Computed values

Formula, Symmetry, Case, Method, Remark, Result
FrGaO2, I-42d, "biaxial ε_∥ = -1.2%, (001) plane", SG4, -, ⟨ε_∞⟩ 3.835; mean long-wavelength refractive index 1.958; optical anisotropy Δn (n_e − n_o) -0.007
Cs2O8IBr, I-4m2, -, SG4, -, ⟨ε_∞⟩ 2.493; mean long-wavelength refractive index 1.579; optical anisotropy Δn (n_e − n_o) -0.014
Sr2Si2AsP3, C2, -, r2SCAN meta-GGA, -, ⟨ε_∞⟩ 8.706; mean long-wavelength refractive index 2.950
PbSn2ZnSe2S2, Cm, -, DFT (PBEsol), doubtful, ⟨ε_∞⟩ 14.11; mean long-wavelength refractive index 3.756
Y2H2SOSe2, Pm, -, DFT (PBEsol), -, ⟨ε_∞⟩ 6.441; mean long-wavelength refractive index 2.538
FrICl2, R-3m, -, DFT (PBEsol), -, ⟨ε_∞⟩ 3.612; mean long-wavelength refractive index 1.900; optical anisotropy Δn (n_e − n_o) 0.472
Rb4AuI3, Cmmm, under an applied pressure of 4 GPa, r2SCAN meta-GGA, -, ⟨ε_∞⟩ 3.238; mean long-wavelength refractive index 1.800
ZnIn2SnP4, I-42m, -, DFT (PBEsol), doubtful, ⟨ε_∞⟩ 12.09; mean long-wavelength refractive index 3.477
KSnBr3, R3c, -, DFT (PBEsol), doubtful, ⟨ε_∞⟩ 5.217; mean long-wavelength refractive index 2.284
Cd4MgTe5, I-4m2, -, DFT (PBEsol), doubtful, ⟨ε_∞⟩ 8.077; mean long-wavelength refractive index 2.842
BaAl2Se4, Cccm, -, DFT (PBEsol), -, ⟨ε_∞⟩ 5.468; mean long-wavelength refractive index 2.338
GeHf2C3, P3m1, -, DFT (PBEsol), doubtful, ⟨ε_∞⟩ 14.40; mean long-wavelength refractive index 3.796